First-principles data

ZrO2 (Pca21), +2% biaxial strain in the (001) plane by r²SCAN (remark: doubtful) -> electron effective mass 2.34 electron masses
ScGaAl6N8 (C2/m) by GGA-PBE (remark: doubtful: it includes the strain energy of another functional's geometry) -> formation energy -1.3 eV per atom
Al4TeSeS2 (Pm) by PET-OMat-S (machine-learned potential) -> lowest optical phonon at the zone centre (negative if imaginary) 53.07 cm⁻¹
HgMnTe2 (P-3m1) by PET-OMat-S (machine-learned potential) -> shear modulus (Hill average) 4.75 GPa, Young's modulus (Hill average) 12.32 GPa, elastic constant C11 31.41 GPa, elastic constant C12 3.91 GPa, elastic constant C13 6.58 GPa, elastic constant C33 8.89 GPa
BaMnWSnO6 (F-43m) by CHGNet 0.3.0 (machine-learned potential) -> volume 14 Å³ per atom
BiFeSe₃ (R3m) by GGA-PBEsol -> magnetic moment 0.6 μB per atom
Ga₃PAs₂ (Pmn2₁) by HSE -> calculated band gap 1.9 eV
Ge₅SnN₈ (Pm) by GGA-PBE -> density 5.263 g/cm³, mean distance to the nearest neighbour 1.866 Å, lattice constant a 8.192 Å, lattice constant b 3.168 Å, lattice constant c 8.278 Å, β of the conventional cell 119.3 °
RbSbF₆ (R3̄) by SevenNet-l3i5 (machine-learned potential) -> volume 18 Å³ per atom
HfWO5 (Pm), +1.5% biaxial strain in the (100) plane, other dimensions held by GGA-PBE -> energy relative to the unstrained cell 5.884 meV/atom, mean in-plane stress, positive in tension 4.795 GPa
Sn₂GeSi (Pmm2), uniaxial [001] strain of +1% by GGA-PBE -> longest distance from Ge to its first shell of neighbours 2.682 Å, mean transverse strain -0.289 %
In₂AlP₃ (P3m1), (112̄0)-plane biaxial strain: +2% by HSE06@PBE -> calculated smallest direct gap 1.418 eV
Sc₂InAlN₄ (Cmmm) by HSE -> calculated smallest direct gap 2.083 eV
Zr₂Ag (I4/mmm) by GGA-PBEsol -> density of states within about 0.2 eV of the Fermi level 0.656 states/eV per atom, mean Fermi velocity 4.104 10⁵ m/s
rock-salt HfC (Fm-3m) by revPBE -> density of states within about 0.2 eV of the Fermi level 0.138 states/eV per atom
WC-type HfS (P-6m2) by LAK -> density of states within about 0.2 eV of the Fermi level 0.056 states/eV per atom